With LDA, we obtain for Al$_3$P$_2$As (space group Imm2) (biaxial ε$_∥$ = +2.4%, (001) plane) a lowest optical phonon at the zone centre (negative if imaginary) of 112.0 cm⁻¹ and a mean electronic relative permittivity of 8.812.